Q: What does r²SCAN give for TiScN2 (space group #123) (under 10 GPa)?
A: The volume per atom is 10.0 Å³/atom.

Q: What does MACE-MPA-0 (machine-learned potential) give for MgZnAl4Te8 (space group F-43m)?
A: The bulk modulus B is 48 GPa.

Measurements on HfTiO4 (Pbcn) at ambient pressure find a density of 7.21 g/cm³.
Q: What does r²SCAN give for hafnium titanate (HfTiO4) (space group #115) (under 3 GPa)?
A: The cell length a is 3.464 Å, the length of lattice vector c is 5.116 Å, the density is 7.853 g/cm³, the mean nearest-neighbour (NN) spacing is 1.974 Å, the min. Hf–1NN distance is 1.997 Å and the longest Hf–neighbour distance in the first coordination sphere is 1.997 Å.

Q: What does GGA-PBEsol give for K2ClBr (space group #166) (+0.5% (0001) biaxial strain)?
A: The calculated energy gap is 4.50 eV.

Q: What does r²SCAN give for MoYSe3 (space group #156) (+2.4% (0001) biaxial strain)?
A: The magnetic moment is 0.43 Bohr magnetons per atom.

Q: What does PET-OMat-S (machine-learned potential) give for CuPt2Co5 (space group #156) (+1.5% (0001) biaxial strain)?
A: The volume per atom is 12.7 Å³/atom.

Task: estimate the GGA-PBEsol result for Al2GaInSe6 (space group #146) (uniaxial strain ε = +2% along [11-20]).
Answer: E_strain 2.258 meV atom⁻¹ and uniaxial stress (tension positive) 1.733 GPa

Q: What does Tersoff (force field) give for silicon dicarbide (SiC2) (space group #164) (+1% (0001) biaxial strain)?
A: The lowest q = 0 optical phonon frequency ν_opt (minus sign if imaginary) is 264.3 cm⁻¹.